Computed values

r²SCAN+rVV10 run on GaNiZr (space group P6̄2m, no. 189) finished: magnetization M = 0.00 μ_B/atom
DFT (r2SCAN) run on Sn₂Au₅ (space group C2/c, no. 15) finished: magnetization M = 0.00 μ_B/atom
DFT (r2SCAN) run on Zr₄SiC₂ (space group Cmcm, no. 63) finished: magnetization M = 0.00 μ_B/atom
hybrid DFT (HSE06) run on orthorhombic NbKO₃ finished: magnetization M = 0.00 μ_B/atom
r²SCAN+U run on Ni₂CoTi₃P₆O₂₄ (space group R3, no. 146) (remark: the magnetic order is undecided) finished: magnetization M = 0.03 μ_B/atom
r²SCAN+U+rVV10 run on VAlO₃ (space group R3̄, no. 148) (remark: the magnetic order is undecided) finished: magnetization M = 0.00 μ_B/atom
r²SCAN+rVV10 run on marcasite-type OsSb₂ finished: magnetization M = 0.00 μ_B/atom
DFT (r2SCAN) run on Sc₂O₂S (space group P6₃/mmc, no. 194) finished: magnetization M = 0.00 μ_B/atom
DFT (r2SCAN) run on AlSbO₄ (space group Cmmm, no. 65) finished: magnetization M = 0.00 μ_B/atom
HSEsol run on CaTiTeO6 (space group P312) finished: magnetization M = 0.00 μ_B/atom
HSE06+D3 run on Mg3TeO6 (space group R-3) finished: magnetization M = 0.00 μ_B/atom
DFT-PBEsol run on Ti₅HfC₅ (space group C2/m, no. 12) finished: magnetization M = 0.00 μ_B/atom
r²SCAN+U+rVV10 run on MoNaRb₂Cl₆ (space group Fm3̄m, no. 225) finished: magnetization M = 0.00 μ_B/atom
hybrid DFT (HSE06) run on AgNO₃ (space group R3m, no. 160) finished: magnetization M = 0.00 μ_B/atom
r²SCAN+rVV10 run on Al₂Cu₉Y₃ (space group Immm, no. 71) finished: magnetization M = 0.00 μ_B/atom
DFT (r2SCAN) run on NbGa₂₀Sc₁₁O₄₈ (space group F222, no. 22) (remark: the magnetic order is undecided) finished: magnetization M = 0.03 μ_B/atom
DFT (r2SCAN) run on Sn₃NaSe₆ (space group C2/m, no. 12) finished: magnetization M = 0.00 μ_B/atom
DFT (r2SCAN) run on Sm2ErSi2 (space group P4/mbm) (remark: 4f moments left out; the magnetic order is undecided) finished: magnetization M = 0.10 μ_B/atom
DFT (r2SCAN) run on NiF₃ (space group R3̄, no. 148) finished: magnetization M = 0.25 μ_B/atom
r²SCAN+rVV10 run on MnLa₂Sb₄ (space group P4̄m2, no. 115) finished: magnetization M = 0.65 μ_B/atom
hybrid DFT (HSE06) run on Cu₃Sm₃Sb₄ (space group I4̄3d, no. 220) (remark: 4f moments left out) finished: magnetization M = 0.00 μ_B/atom
DFT-PBEsol run on VTiC₂ (space group R3̄m, no. 166) finished: magnetization M = 0.00 μ_B/atom
DFT (r2SCAN) run on Ca₁₂ZrTi₁₁B₂₄O₇₂ (space group P1̄, no. 2) finished: magnetization M = 0.00 μ_B/atom
DFT-PBEsol run on W₂Si (space group Fddd, no. 70) finished: magnetization M = 0.00 μ_B/atom
DFT (LDA) run on Nb₇Ti (space group I4/mmm, no. 139) finished: magnetization M = 0.00 μ_B/atom
rev-vdW-DF2 run on GaSeS (space group P2₁/c, no. 14) finished: magnetization M = 0.00 μ_B/atom
r²SCAN+rVV10 run on IrY₂Te (space group R3̄m, no. 166) finished: magnetization M = 0.00 μ_B/atom
DFT (r2SCAN) run on Mo₄W₄V (space group Fmmm, no. 69) finished: magnetization M = 0.00 μ_B/atom
DFT (r2SCAN) run on Ir₂ThY (space group Amm2, no. 38) finished: magnetization M = 0.00 μ_B/atom
DFT-PBEsol run on Ni (space group Fm-3m) finished: magnetization M = 0.63 μ_B/atom; vs experimental value: saturation moment per atom = 0.6 μB (bulk value)
DFT-PBEsol run on ScCaSb (space group I4/mmm, no. 139) finished: magnetization M = 0.20 μ_B/atom
hybrid DFT (HSE06) run on CdCu₂GeTe₃S (space group Cm, no. 8) finished: magnetization M = 0.00 μ_B/atom